crystal  system  theory  remark  result
reaction Mo((CH3)3CN)2(N(CH3)2)2* → Mo((CH3)3CN)2(CH3NCH2)(N(CH3)2)* + H* on Mo(110) precovered with 24.0 B per nm²  in-plane cell area 1.75 nm²  harmonic transition-state theory on RPBE//rev-vdW-DF2  the barrier may be too high, as the path starts above the reactants' lowest state; the search may have missed a lower arrangement of the layer  log10 of the rate constant of the forward reaction in s⁻¹ at 200 °C -3.3; log10 of the rate constant of the forward reaction in s⁻¹ at 300 °C -0.5; log10 of the rate constant of the forward reaction in s⁻¹ at 400 °C 1.5; log10 of the backward rate constant in site⁻¹ s⁻¹ at 300 °C and unit coverages 6.5; log10 of the reactive sticking probability at 300 °C -16.4
CH3C(O)2CHC(CH2)O + O → CH3C(O)2CHC(CH)O + OH reaction with all species adsorbed on Ru(10-15)  -  harmonic transition-state theory on RPBE//rev-vdW-DF2  -  log10 k_fwd (s⁻¹ per site, unit coverages) at 200 °C -7.4; log10 k_fwd (s⁻¹ per site, unit coverages) at 300 °C -3.8; log10 k_fwd (s⁻¹ per site, unit coverages) at 400 °C -1.3; log10 of the backward rate constant in site⁻¹ s⁻¹ at 300 °C and unit coverages 1.0